First-principles data

Meep, on r²SCAN with the gap of HSE06 gives Bi2SeS2 (space group Pnma) a wire-grid extinction ratio at 365 nm of 50.8 dB and a wire-grid transmittance at 365 nm of 55 %. Meep, on r²SCAN with the gap of HSE06 gives half-Heusler HfCoBi a wire-grid extinction ratio at 365 nm of 51.5 dB and a wire-grid transmittance at 365 nm of 56 %.